First-principles data

compound, case, theory, remark, result
gas-phase reaction Si(NCO)(NMe2)3 → Si(NMe2)3 + NCO, -, PBE0-D3(BJ), -, Si-N distance to the leaving ligand in the reactant 1.735 Å; total Wiberg-Mayer bond order to the leaving ligand 0.71; relaxed force constant of the bond that breaks 329 N/m; Bader charge on the leaving ligand in the reactant -0.85 e; electronic dissociation energy to unrelaxed fragments 537 kJ/mol
gas-phase reaction SiCl4(NCMe) → SiCl4 + MeCN, NCMe: acetonitrile, PBE0-D3(BJ), a ligand is only loosely held, Si-N distance to the leaving ligand in the reactant 3.934 Å; total Wiberg-Mayer bond order to the leaving ligand 0.00; Bader charge on the leaving ligand in the reactant 0.00 e; electronic dissociation energy to unrelaxed fragments 13 kJ/mol
gas-phase reaction SiF3(NEtMe) → SiF3 + NEtMe, -, PBE0-D3(BJ), -, Si-N distance to the leaving ligand in the reactant 1.672 Å; total Wiberg-Mayer bond order to the leaving ligand 0.89; relaxed force constant of the bond that breaks 524 N/m; Bader charge on the leaving ligand in the reactant -0.73 e; electronic dissociation energy to unrelaxed fragments 446 kJ/mol
gas-phase reaction Si(NMe2)2(OH)2 → Si(NMe2)(OH)2 + NMe2, -, PBE0-D3(BJ), -, Si-N distance to the leaving ligand in the reactant 1.701 Å; total Wiberg-Mayer bond order to the leaving ligand 0.84; relaxed force constant of the bond that breaks 460 N/m; Bader charge on the leaving ligand in the reactant -0.77 e; electronic dissociation energy to unrelaxed fragments 425 kJ/mol
gas-phase reaction SiCl(NH2)3 → SiCl(NH2)2 + NH2, -, PBE0-D3(BJ), -, Si-N distance to the leaving ligand in the reactant 1.705 Å; total Wiberg-Mayer bond order to the leaving ligand 0.86; relaxed force constant of the bond that breaks 409 N/m; Bader charge on the leaving ligand in the reactant -0.78 e; electronic dissociation energy to unrelaxed fragments 469 kJ/mol
gas-phase reaction SiMe3(NHSiMe3) → SiMe3 + NHSiMe3, -, PBE0-D3(BJ), -, Si-N distance to the leaving ligand in the reactant 1.733 Å; total Wiberg-Mayer bond order to the leaving ligand 0.86; relaxed force constant of the bond that breaks 394 N/m; Bader charge on the leaving ligand in the reactant -0.79 e; electronic dissociation energy to unrelaxed fragments 482 kJ/mol
gas-phase reaction SiMe3(NSi2H6) → SiMe3 + NSi2H6, NSi2H6: disilylamido, PBE0-D3(BJ), -, Si-N distance to the leaving ligand in the reactant 1.755 Å; total Wiberg-Mayer bond order to the leaving ligand 0.81; relaxed force constant of the bond that breaks 347 N/m; Bader charge on the leaving ligand in the reactant -0.80 e; electronic dissociation energy to unrelaxed fragments 488 kJ/mol
the gas-phase reaction SiH3(NiPr2) → SiH3 + NiPr2, -, PBE0-D3(BJ), -, Si-N distance to the leaving ligand in the reactant 1.716 Å; total Wiberg-Mayer bond order to the leaving ligand 0.90; relaxed force constant of the bond that breaks 426 N/m; Bader charge on the leaving ligand in the reactant -0.77 e; electronic dissociation energy to unrelaxed fragments 383 kJ/mol
gas-phase reaction Si(NMe2)3(hmds) → Si(NMe2)3 + hmds, hmds: bis(trimethylsilyl)amido, PBE0-D3(BJ), -, Si-N distance to the leaving ligand in the reactant 1.738 Å; total Wiberg-Mayer bond order to the leaving ligand 0.81; relaxed force constant of the bond that breaks 359 N/m; Bader charge on the leaving ligand in the reactant -0.79 e; electronic dissociation energy to unrelaxed fragments 510 kJ/mol